Simulation summary

polar o-phase (Pca21) Hf0.5Zr0.5O2 (001) layer between two grounded Si-terminated CoSi2 (001) contacts, 8 cation planes thick, ordered alloy, fluorite-type CoSi2 strained to fit the film, abrupt single-domain model, polarization counted from cubic fluorite, with 1/2 O removed and 1/2 N added for each outermost cation at its top interface by RPBE on r2SCAN+rVV10 geometries (remark: not checked against measurements; the electrode is strained by up to 5.1%) → up-minus-down polarization difference in n-type SBH, averaged over both electrodes 0.28 eV, energy difference between polarization states (up minus down) 0.07 J m⁻²
a shorted capacitor of polar (Pca21) Hf0.5Zr0.5O2 (001) between N-ended TiN(111) electrodes, 8 cation planes thick, ordered alloy, rock-salt TiN strained to fit the film, abrupt single-domain model, polarization counted from cubic fluorite, with 1 O removed for each outermost cation at its top interface by LDA on r2SCAN+rVV10 geometries (remark: not checked against measurements; an electrode reconstructed) → up-minus-down polarization difference in n-type SBH, averaged over both electrodes -2.12 eV, energy difference between polarization states (up minus down) 1.87 J m⁻²
polar o-phase (Pca21) Hf0.5Zr0.5O2 (111) layer between two grounded Pt (111) contacts, 6 cation planes thick, ordered alloy, fcc Pt strained to fit the film, abrupt single-domain model, polarization counted from cubic fluorite, with La in place of all the outermost cations and 1/2 O removed for each outermost cation at its top interface by PBEsol on r2SCAN+rVV10 geometries (remark: not checked against measurements; an electrode reconstructed) → up-minus-down polarization difference in n-type SBH, averaged over both electrodes -0.13 eV, energy difference between polarization states (up minus down) 0.00 J m⁻²